Calculated properties

Crystal	Space group	System	Method	Remark	Result
Y₃Sc₂In₃N₈	Pm	uniaxial strain ∥ [010]: -1.5%	PBE	-	energy difference ΔE with respect to the unstrained lattice 1.185 meV/atom; tension-positive uniaxial stress -1.580 GPa
beta-Ag₈SnSe₆	-	+3% biaxial strain in (001), no Poisson relaxation	PET-MAD-S 1.6 (machine-learned potential)	-	energy difference ΔE with respect to the unstrained lattice 11.04 meV/atom; average of the two in-plane principal stresses (tension taken as positive) 2.410 GPa
SnGe	Fmmm	+4.5% biaxial strain in the (001) plane	MACE-MPA-0 (machine-learned potential)	-	energy difference ΔE with respect to the unstrained lattice 12.65 meV/atom; average of the two in-plane principal stresses (tension taken as positive) 1.804 GPa
Zn₂AsI	R3m	(0001) plane strained biaxially by +2%	WC	-	energy difference ΔE with respect to the unstrained lattice 7.391 meV/atom; average of the two in-plane principal stresses (tension taken as positive) 2.135 GPa
ordered In₀.₅Ga₀.₅Se₀.₅Te₀.₅	P6̄m2	uniaxial strain ∥ [112̄0]: +2.4%	PBE+D3	-	energy difference ΔE with respect to the unstrained lattice 2.954 meV/atom; tension-positive uniaxial stress 1.263 GPa
ordered CdSe₀.₅Te₀.₅	P3m1	+3% biaxial strain in (0001), no Poisson relaxation	PET-OMat-S (machine-learned potential)	-	energy difference ΔE with respect to the unstrained lattice 15.27 meV/atom; average of the two in-plane principal stresses (tension taken as positive) 2.321 GPa
CoNi₃GeSi₃	Pm	(010) plane strained biaxially by +1%	GFN1-xTB (tight binding)	doubtful: it relaxed to a cell whose proportions differ from the given one's by over 8%	energy difference ΔE with respect to the unstrained lattice 0.935 meV/atom; average of the two in-plane principal stresses (tension taken as positive) 1.250 GPa
ordered Sn₀.₂₅Ge₀.₇₅O₂	C2/m	(001) plane strained biaxially by -0.5%	rigid-ion Morse (force field)	-	energy difference ΔE with respect to the unstrained lattice 0.746 meV/atom; average of the two in-plane principal stresses (tension taken as positive) -2.382 GPa
w-BN	P6₃mc	+2% biaxial strain in (112̄0), no Poisson relaxation	PET-OMat-S (machine-learned potential)	-	energy difference ΔE with respect to the unstrained lattice 14.11 meV/atom; average of the two in-plane principal stresses (tension taken as positive) 18.18 GPa
ordered Si₀.₂₅Ge₀.₇₅	P4̄m2	(001) plane strained biaxially by -2%	PET-MAD-S 1.6 (machine-learned potential)	-	energy difference ΔE with respect to the unstrained lattice 6.561 meV/atom; average of the two in-plane principal stresses (tension taken as positive) -2.481 GPa
beta-quartz SiO₂	-	(112̄0) plane strained biaxially by +0.8%	Tersoff (force field)	-	energy difference ΔE with respect to the unstrained lattice 0.861 meV/atom; average of the two in-plane principal stresses (tension taken as positive) 1.207 GPa
Pt₅Pd₂NiSi₈	Pm	uniaxial ε_[010] = +2.4%, ε_⊥ = 0	PET-OMat-S (machine-learned potential)	-	energy difference ΔE with respect to the unstrained lattice 5.577 meV/atom; tension-positive uniaxial stress 4.922 GPa
MnNi₃O₄	P2/m	(001) plane strained biaxially by +2%	SevenNet-l3i5 (machine-learned potential)	-	energy difference ΔE with respect to the unstrained lattice 7.422 meV/atom; average of the two in-plane principal stresses (tension taken as positive) 5.805 GPa
ilmenite-type LiAsO₃	-	+1.6% biaxial strain in (0001), no Poisson relaxation	PBEsol	-	energy difference ΔE with respect to the unstrained lattice 5.677 meV/atom; average of the two in-plane principal stresses (tension taken as positive) 6.295 GPa
Zn3S2Se	P3m1	-1.5% biaxial strain in the (0001) plane	Stillinger-Weber (force field)	-	energy difference ΔE with respect to the unstrained lattice 3.993 meV/atom; average of the two in-plane principal stresses (tension taken as positive) -2.112 GPa
ordered In₀.₅Ga₀.₅N	P4̄m2	-3% biaxial strain in (001), no Poisson relaxation	GFN1-xTB (tight binding)	-	energy difference ΔE with respect to the unstrained lattice 17.54 meV/atom; average of the two in-plane principal stresses (tension taken as positive) -6.758 GPa